{"compound": "ordered KTa0.5Nb0.5O3", "space_group": "No. 99", "method": "r2SCAN", "density [g cm⁻³]": 5.80}
{"compound": "BaAg3Sn", "space_group": "No. 107", "method": "r2SCAN", "density [g cm⁻³]": 7.36}
{"compound": "SrO2", "space_group": "No. 71", "method": "r2SCAN", "remark": "elastically unstable", "density [g cm⁻³]": 4.35, "lab value": "SrO2 (tetragonal, I4/mmm): density = 4.78 g/cm³ (298 K)"}
{"compound": "Fe2TiO4", "space_group": "No. 15", "method": "r2SCAN+U", "density [g cm⁻³]": 4.74, "lab value": "Fe2TiO4 (spinel, Fd-3m): density = 4.775 g/cm³ (X-ray)"}
{"compound": "AgAl2O(BO3)2", "space_group": "No. 5", "method": "r2SCAN", "density [g cm⁻³]": 3.20}
{"compound": "C24H18Cu2I2N4O3", "space_group": "C2", "method": "r2SCAN+rVV10", "density [g cm⁻³]": 2.38}
{"compound": "Ta2WTe2Se4", "space_group": "P3m1", "method": "r2SCAN+rVV10", "density [g cm⁻³]": 8.54}
{"compound": "TmCuSb2", "space_group": "No. 129", "method": "r2SCAN", "density [g cm⁻³]": 8.91}
{"compound": "Fe(SO4)2", "space_group": "No. 12", "method": "r2SCAN+U+rVV10", "density [g cm⁻³]": 3.13}
{"compound": "AgTiF5", "space_group": "No. 71", "method": "r2SCAN", "density [g cm⁻³]": 3.77}
{"compound": "InSn4Bi", "space_group": "No. 12", "method": "r2SCAN", "density [g cm⁻³]": 7.67}
{"compound": "La2Ni3", "space_group": "Immm", "method": "r2SCAN", "density [g cm⁻³]": 7.94}